First-principles data

compound	case	theory	remark	highest occupied level relative to that of the polar Pca2_1 film, aligned at the anions [eV]	conduction-band-minimum shift from the polar Pca21 film's value, anion-aligned [eV]
Sc-doped polar orthorhombic HfO$_2$ (Pca2₁) with Sc on 6.25% of cation sites and charge-compensating vacancies on 1.56% of O sites	-1% biaxial strain relative to the polar phase's (001) plane, lowest-energy orientation for this phase, one Hf$_{30}$Sc$_2$O$_{63}$ SQS cell	HSE06 on r2SCAN+rVV10 geometries	not checked against measurements	0.00	0.00
antipolar orthorhombic (Pbca) ZrO$_2$ doped with 6.25 cat.% Ga, charge-compensated by oxygen vacancies on 1.56% of the O sites	-2% biaxial strain relative to the polar phase's (001) plane, lowest-energy orientation for this phase, one Zr$_{30}$Ga$_2$O$_{63}$ SQS cell	HSE06 on r2SCAN+rVV10 geometries	not checked against measurements	-0.07	-0.13
Sc-doped polar orthorhombic ZrO$_2$ (Pca2₁) with Sc on 12.5% of cation sites and charge-compensating vacancies on 3.12% of O sites	+2% biaxial strain relative to the polar phase's (001) plane, lowest-energy orientation for this phase, one Zr$_{28}$Sc$_4$O$_{62}$ SQS cell	HSE06 on r2SCAN+rVV10 geometries	not checked against measurements; the polar phase is strongly distorted	-0.01	0.01